Computed values

Task: estimate the r²SCAN+U+rVV10 result for CsTlFe$_2$Cl$_6$ (space group C2/c, No. 15).
Answer: AFM ordering temperature (T$_N$) 7.0 K, mean-field ordering temperature 29 K and Curie–Weiss temperature -31 K